Calculated properties

Within r2SCAN+rVV10, CrC16S7F48 (space group #1) is found to have a shear modulus μ of 5 GPa and a Young's modulus of elasticity of 12 GPa. Within r²SCAN, CuAlO2 (space group I-4m2) is found to have a shear modulus μ of 31 GPa and a Young's modulus of elasticity of 86 GPa. Within r2SCAN+rVV10, orthorhombic PdSe2 is found to have a shear modulus μ of 22 GPa and a Young's modulus of elasticity of 57 GPa. Within r2SCAN+rVV10, Ta10Te5Se13 (space group #8) is found to have a shear modulus μ of 45 GPa and a Young's modulus of elasticity of 110 GPa. Within r²SCAN, PdNi2Ta (space group #11) is found to have a shear modulus μ of 88 GPa and a Young's modulus of elasticity of 234 GPa. ThY6CaC10 (space group #6) was studied in r²SCAN, where its shear modulus μ equals 52 GPa and its Young's modulus of elasticity equals 132 GPa. RhZr2B5 (space group #166) was studied in r²SCAN, where its shear modulus μ equals 169 GPa and its Young's modulus of elasticity equals 411 GPa. Within r²SCAN, NaHf4B6Bi2 (space group #164) is found to have a shear modulus μ of 51 GPa and a Young's modulus of elasticity of 124 GPa.